DFT results

SrTiO₃ (100)/Cu₂S (101) interface | r2SCAN+rVV10 with HSE06 band edges | valence band lineup (SrTiO₃ measured from Cu₂S) -0.932 eV | conduction band lineup (SrTiO₃ measured from Cu₂S) 1.09 eV
R-3m Ba3Nb2O8(0001) on P-6m2 InSe(0001) | r2SCAN+rVV10 | work of interfacial separation 0.216 J m⁻² | minimum atom–atom distance between film and substrate 3.49 angstrom | interface dipole -0.405 eV
ZrSi2 on CdSe(10-10) | r2SCAN with HSE06 band edges (remark: this method failed a lab check: a barrier's change between two contacts on one III–V crystal; this method failed a lab check: a barrier's change between two nitrides or other such compounds on Si or Ge) | electron injection barrier -0.236 eV | hole injection barrier 1.65 eV
Ge₀.₇₈₁₂₅Si₀.₂₁₈₇₅/Ge heterojunction, coherently strained to (110)-oriented Ge | HSE06 with spin–orbit coupling | conduction band lineup (Ge measured from Ge0.78125Si0.21875) 0.0337 eV | valence band lineup (Ge0.78125Si0.21875 measured from Ge) -0.150 eV | calculated band gap Eg of Ge0.78125Si0.21875 0.832 eV | calculated band gap Eg of Ge 0.716 eV
Pt (111)/Mo₅Si₃ (110) interface | r2SCAN+rVV10 | work of interfacial separation 5.01 J m⁻² | minimum atom–atom distance between film and substrate 2.46 angstrom | V_CPD 1.29 eV
Mg₂NF (001)/K₂Te (111) interface | r2SCAN+rVV10 with HSE06 band edges | valence band lineup (Mg₂NF measured from K₂Te) -0.121 eV | conduction band lineup (Mg₂NF measured from K₂Te) 0.770 eV
Sb₂Te (0001)/CaGeN₂ (110) interface | r2SCAN+rVV10 (remark: this method failed a lab check: work of separation) | work of interfacial separation 0.605 J m⁻²
I-42d MgGeAs2(001) on Pm-3m BaZrO3(100) | r2SCAN+rVV10 | work of interfacial separation 1.15 J m⁻² | minimum atom–atom distance between film and substrate 1.91 angstrom | interface dipole 4.11 eV
BaMg₂As₂ (0001)/CaZn₂P₂ (0001) interface | r2SCAN+rVV10 with HSE06 band edges | valence band lineup (BaMg₂As₂ measured from CaZn₂P₂) -0.406 eV | conduction band lineup (BaMg₂As₂ measured from CaZn₂P₂) -0.329 eV
CdSnAs₂ (110)/Rb₂SnCl₆ (100) interface | r2SCAN+rVV10 | work of interfacial separation 0.156 J m⁻² | minimum atom–atom distance between film and substrate 3.21 angstrom | interface dipole 0.401 eV
Fm-3m Pt(100) on C2/m TiO(001), fit 3 | r2SCAN+rVV10 | work of interfacial separation 4.63 J m⁻² | minimum atom–atom distance between film and substrate 2.36 angstrom | V_CPD 2.94 eV
α-NaFeO2-type SrHfN₂ | DD-r2SCANH with spin-orbit coupling | energy by which the lowest direct gap exceeds the band gap with the DD-r2SCANH functional 0.62 eV
TaSi₂ (0001)/cubic ZrO₂ (111) interface | r2SCAN+rVV10 | minimum atom–atom distance between film and substrate 1.74 angstrom | interface dipole 0.105 eV
Bi₂OS₂ (001)/Sr₂TiO₄ (001) interface, lattice match 2 | r2SCAN+rVV10 with HSE06 band edges | valence band lineup (Bi₂OS₂ measured from Sr₂TiO₄) 1.17 eV | conduction band lineup (Bi₂OS₂ measured from Sr₂TiO₄) -1.43 eV
amorphous AlLaO3 on 4H-SiC | r²SCAN (remark: a learned potential made the glass) | dielectric film density 4.78 g/cm^3 | insulator ε∞ 3.42
monolayer PbI₂ stacked on monolayer SnS₂ | r2SCAN+rVV10 with HSE06 band edges | conduction band lineup (PbI₂ measured from SnS₂) 0.666 eV
Cr₃C (011)/LaBO₃ (100) interface | r2SCAN+rVV10 | minimum atom–atom distance between film and substrate 2.03 angstrom | interface dipole 1.54 eV
interface between W and ZnTe (001) | r2SCAN with HSE06 band edges (remark: this method failed a lab check: a barrier's change between two contacts on one III–V crystal; this method failed a lab check: a barrier's change between two nitrides or other such compounds on Si or Ge) | electron injection barrier 1.25 eV | hole injection barrier 0.708 eV
monolayer MoTe₂ stacked on monolayer PtSeTe | r2SCAN+rVV10 with HSE06 band edges | conduction band lineup (MoTe₂ measured from PtSeTe) -0.0652 eV
Mg (0001) deposited on N-terminated Ta₂N (0001) | r2SCAN+rVV10 | work of separation (WoS) 2.36 J m⁻² | effective work of adhesion min(W_sep, 2γ_metal) 1.33 J m⁻² | wetting angle 0 degrees | interlayer distance at the interface 1.26 angstrom
Al (111)/TiGe₂ (111) interface | r2SCAN+rVV10 | work of interfacial separation 1.61 J m⁻² | minimum atom–atom distance between film and substrate 2.41 angstrom | V_CPD -0.308 eV
SnS₂ (0001)/InSe (0001) [P-6m2] interface | r2SCAN+rVV10 | work of interfacial separation 0.219 J m⁻² | minimum atom–atom distance between film and substrate 3.56 angstrom | interface dipole -0.0329 eV
amorphous Sc2Zr2O7 on GaN | r²SCAN (remark: a learned potential made the glass) | dielectric film density 4.50 g/cm^3 | insulator ε∞ 4.32
R3m RbIO3(11-20) on Fd-3m Ca2Nb2O7(110) | r2SCAN+rVV10 with HSE06 band edges | valence band lineup (RbIO₃ measured from Ca₂Nb₂O₇) -0.527 eV | conduction band lineup (RbIO₃ measured from Ca₂Nb₂O₇) 0.134 eV
Cs₂TeCl₆ (110)/InP (110) interface | r2SCAN+rVV10 | work of interfacial separation 0.139 J m⁻² | minimum atom–atom distance between film and substrate 2.74 angstrom | interface dipole -0.965 eV
AlP (100)/InGa₃N₄ (010) [wurtzite (11-20)] interface | r2SCAN+rVV10 with HSE06 band edges | valence band lineup (AlP measured from InGa₃N₄) 0.0111 eV | conduction band lineup (AlP measured from InGa₃N₄) 0.0890 eV
Au (111)/SrO (100) interface | r2SCAN+rVV10 | minimum atom–atom distance between film and substrate 2.73 angstrom | interface dipole 2.06 eV
I4/mcm W5Si3(110) on P3221 SiO2(10-11), fit 2 | r2SCAN+rVV10 with HSE06 band edges (remark: this method failed a lab check: a barrier's change between two metals on one substrate) | electron injection barrier 4.33 eV | hole injection barrier 3.53 eV
In₀.₇₅Ga₀.₂₅As₀.₈₇₅P₀.₁₂₅/Al₀.₂₅In₀.₇₅As heterojunction, coherently strained to (001)-oriented InP | HSE06 with spin–orbit coupling | conduction band lineup (Al0.25In0.75As measured from In0.75Ga0.25As0.875P0.125) 0.249 eV | valence band lineup (In0.75Ga0.25As0.875P0.125 measured from Al0.25In0.75As) 0.0642 eV | calculated band gap Eg of In₀.₇₅Ga₀.₂₅As₀.₈₇₅P₀.₁₂₅ 0.565 eV | calculated band gap Eg of Al0.25In0.75As 0.878 eV
monolayer CaFI stacked on monolayer W₀.₇₅Mo₀.₂₅Se₂ | r2SCAN+rVV10 with HSE06 band edges | conduction band lineup (CaFI measured from W0.75Mo0.25Se2) 1.80 eV
Cr₂AlC (10-10)/ZnSnSb₂ (110) interface | r2SCAN+rVV10 (remark: this method failed a lab check: work of separation) | work of interfacial separation 1.43 J m⁻²
ScPt (110)/CoAl₂O₄ (110) interface | r2SCAN+rVV10 | minimum atom–atom distance between film and substrate 1.98 angstrom | interface dipole -1.11 eV